Simulation summary

Crystal  System  Functional  Remark  Result
I elimination from adsorbed SiH2I2 to adsorbed SiH2I on Si-terminated CoSi2(111) carrying 4.0 Cp/nm²  1.49 nm² surface supercell  RPBE//rev-vdW-DF2  the layer rearranges into a higher form than its reference, and a lower one may exist; the layer has a lower arrangement that the search missed; a lower path may have been missed; no saddle, and the path may rise further  maximum energy along the proposed path relative to the separately adsorbed products 1.10 eV
hydroxylated anatase TiO2(001), with 4.7 terminal OH per nm²  surface Ti atom (bonded to 5 O, and to O of the adsorbate; 1.4 Å below the adsorbate-free surface's top heavy atom) beside the adsorbed product of the step O-TiF3* + H2O → O-TiF2(OH)* + HF (earlier: TiF4 binds at O-H and loses F as HF), coverage 0.78 per nm²  r2SCAN on r2SCAN+rVV10 geometries  the real surface's full reconstruction is left out; the product may have lower forms  Bader effective charge of titanium in the ground state 2.30 e; Ti Bader charge (core-hole state, incl. hole charge) 2.09 e
gaseous Mo(C2H4)(CO)2  name: dicarbonyl(ethylene)molybdenum  G0W0@ωB97X-D3(BJ)//ωB97X-D3(BJ)  not checked against measurements  binding energy of occupied level 13, counted from the highest, with levels of like energy grouped 19.4 eV; binding energy of occupied level 14, counted from the highest, with levels of like energy grouped 23.9 eV; binding energy of occupied level 15, counted from the highest, with levels of like energy grouped 33.1 eV
single Si vacancy in the near-interface region of SiO2 on (111)-oriented Si  8.0 Å into the Si from interface 1, at a site bonded to 4 Si  TASK  one site in one model; a nearby site is lower; a lower state of another sort isn't counted; the same calculation in HSE06 missed its lab check  effective correlation energy U for defect charge q = 0 1.01 eV; effective correlation energy U for defect charge q = -1 -0.03 eV